{"formula": "a shorted capacitor of tetragonal (P4mm) PbTiO3 (001) between Ru-ended RuAl(001) electrodes", "case": "16 cation planes thick, ending in TiO2 below and PbO above, CsCl-type RuAl strained to fit the film, abrupt single-domain model, polarized toward the top interface, planes counted from the interface that the polarization points away from", "xc": "r2SCAN+rVV10", "remark": "not checked against measurements; the electrode is strained by up to 8.0%", "Fermi-level density of states of cation layer 7 [per eV per cation]": 1.9e-06, "Fermi-level density of states of cation layer 8 [per eV per cation]": 2.7e-07, "Fermi-level density of states of cation layer 9 [per eV per cation]": 4.1e-06, "Fermi-level density of states of cation layer 10 [per eV per cation]": 6e-06, "Fermi-level density of states of cation layer 11 [per eV per cation]": 8.2e-05, "Fermi-level density of states of cation layer 12 [per eV per cation]": 0.00016}